crystal & space group & system & functional & result \\
\hline
Mg$_{2}$CdH$_{6}$ & Fm$\bar{3}$m & - & r²SCAN & volumetric mass density 3.311 g/cc; mean nearest-neighbour (NN) spacing 2.050 Å; lattice constant a 6.946 Å; mean distance d$_{avg}$ of the 6 nearest atoms from the Cd site 1.932 Å \\
TiW6Al & R-3m & - & HSE06 & volume 15.6 A^3/atom \\
NaAgC2 & P42/mmc & - & PBEsol & hole effective mass m$_{h}$* harmonically averaged over directions 1.343 m₀ \\
CrNi$_{3}$Te$_{4}$ & R3m & all spins aligned parallel & LDA & density of states within about 0.4 eV of the Fermi energy 0.779 states/eV per atom; spin polarization near E$_{F}$ -10.29 %; maximum spin magnetic moment on a single atom 1.181 μB \\
In$_{3}$Sb$_{2}$As & I4/mmm & [110] axis strained uniaxially by +0.8% & r²SCAN & volume 26.7 A^3/atom \\
CoTi2S4 & C2/m & at 6 GPa & PET-OMat-S (machine-learned potential) & volume 14.7 A^3/atom \\
Sc$_{4}$NiIn$_{3}$ & P4/mmm & ISPIN = 1 & LDA & density of states within about 0.4 eV of the Fermi energy 0.798 states/eV per atom \\
MgY2Te4 & R-3m & on the lattice of MgBi2Te4 & r2SCAN+D3(BJ) & compression modulus 29 GPa \\